DFT results

r²SCAN+U gives LiFeGe₂O₆ (C2/c) an energy offset ΔE to the next same-spin valence band of 0.00 eV.

r2SCAN meta-GGA predicts that Li₈OsO₆ (P1̄) has a me* of 18.00 m_e.

r²SCAN+rVV10 predicts that Y₆CuTe₂ (P6̄2m) has a calculated bandgap energy of 0.00 eV.

r2SCAN meta-GGA predicts that Mg₃Ni₂RhIn₃ (P6̄2m) has a lightness in the CIE L*a*b* color space of 76, a color coordinate a* of 4, a CIE b* of 1 and a C*ab of 4.

r2SCAN meta-GGA gives Co₃Ni (R3̄m) a normalized volume derivative of the magnetic moment, (V/M)(dM/dV) of 0.46 and a bulk modulus under hydrostatic loading of 220 GPa.

r2SCAN meta-GGA predicts that Ca₂Rh₂O₇ (Fd3̄m) has a Drude plasma frequency of 1.50 eV, a root-mean-square Fermi velocity of 1.45 ×10⁵ m/s, a λ × ρ0 of 35.1 ×10⁻¹⁶ Ω m² and a transport spin polarisation of -100 %.

r²SCAN+rVV10 predicts that CsCdAlCl₆ (P312) has a ΔE_hull of 79 meV/atom, an energy of cohesion of 3.35 eV/atom and a crystal density of 2.90 g/cm³.

r2SCAN meta-GGA gives Mg₁₄SiBi (Amm2) a first-neighbor distance r(Mg–Si) of 3.03 angstrom, a shortest Mg–Mg bond length of 3.10 angstrom and a first-neighbor distance r(Mg–Bi) of 3.12 angstrom.

r2SCAN meta-GGA predicts that La₂Ti₃O₉ (P1̄) has an average Bader volume per La atom of 18.4 Å3, an average Bader volume per Ti atom of 7.5 Å3 and an average Bader volume per O atom of 14.0 Å3.

r²SCAN+U+rVV10 gives TlMnBr₄ (P1̄) a hole effective mass at 12 degrees from the crystallographic c direction of 0.38 m_e, a mh at 12° to [100] of 2.9 m_e and a hole mass 3° off the (010) normal of 20 m_e.

r²SCAN+rVV10 shifted to the HSE06 gap predicts that K₂MnTiS₄ (Fddd) has a calculated absorption threshold measured from the band-gap energy of 0.51 eV, a photon energy at which the direct absorption coefficient reaches 10 μm⁻¹ of 3.53 eV, a coefficient of direct absorption for 589 nm light of 0.00 per μm and an ideal solar cell efficiency for a 0.5 μm thick absorber with direct absorption only of 7.0 %.

r2SCAN meta-GGA predicts that LiDFP (LiPO₂F₂) (C2/c) has an E_f of -2.70 eV/atom.

r2SCAN meta-GGA predicts that Cu6AuAl2 (P-1) has a DOS at EF with SOC of 0.27 per eV per atom.

r²SCAN+SOC gives Li₄CdO₃ (R3̄m) a spin splitting of the valence band of 0.00 meV, a valence-band spin-splitting coefficient α of 0.00 eV Å, a spin-splitting energy ΔE (CB) of 0.00 meV and a k-linear conduction-band spin-splitting coefficient of 0.00 eV Å.

r²SCAN+rVV10 predicts that RbErS₂ (R3̄m) (remark: 4f levels left out) has a pressure derivative of the band gap of -46.1 meV/GPa, a calculated band gap volume deformation potential of 2.34 eV and a bulk modulus under hydrostatic loading of 50.7 GPa.

r2SCAN meta-GGA gives NiCu₃ (R3̄m) a mean atomic volume of 11.1 A^3/atom.